DFT results

According to GGA-PBEsol, V4SiS8 (F-43m, #216) (fixed V4SiSe8 cell) has a net magnetic moment of 0.3 μB/atom. According to HISS, Rh3NiGa2 (P-3m1) (+0.75% shear strain between [0001] and [11-20]) has a net magnetic moment of 0.3 μB/atom. According to HSE, FeGa2Te4 (P-42m, #111) (remark: not the ground state) has a net magnetic moment of 0.6 μB/atom. According to r²SCAN+rVV10, MgMnNi4Au2N2 (I4/mmm) (-1% biaxial strain in the (100) plane) (remark: not the ground state) has a net magnetic moment of 0.4 μB/atom. According to WC, LiSrCuF6 (P312, #149) has a net magnetic moment of 0.2 μB/atom. At the WC level, VHg2 (I4/mmm) shows a net magnetic moment of 0.0 μB/atom. At the GGA-PBEsol level, Nb3W3Mo3Mn2Fe (Imm2, #44) shows a net magnetic moment of 0.1 μB/atom. According to GGA-PBEsol, CoCu4In (F-43m, #216) (remark: not the ground state) has a net magnetic moment of 0.2 μB/atom. At the DFT-LDA level, Fe3O4 (Fd-3m, #227) (pressure: 5 GPa) shows a net magnetic moment of 0.9 μB/atom. When Fe3O4 (magnetite, Fd-3m) at ambient pressure is measured, the saturation moment per atom is 0.586 μB (0 K). According to HISS, TiW2Mo2C5 (P3m1, #156) has a net magnetic moment of 0.0 μB/atom. According to DFT-LDA, CoGa2Se4 (I-42m) (on the lattice of MnGa2Se4) has a net magnetic moment of 0.0 μB/atom. According to GGA-PBEsol, BaNiZnBr6 (P312, #149) has a net magnetic moment of 0.2 μB/atom. According to BEEF-vdW, Ti2PdAg (Fm-3m, #225) has a net magnetic moment of 0.5 μB/atom. At the GGA-PBEsol level, Sr2IrRuFe2Sn4 (C222, #21) shows a net magnetic moment of 0.4 μB/atom. According to PBEsol+U, ScVO3 (R3c) has a net magnetic moment of 0.4 μB/atom. At the HSE level, RuPtCoNi5 (P4/mmm, #123) shows a net magnetic moment of 1.2 μB/atom.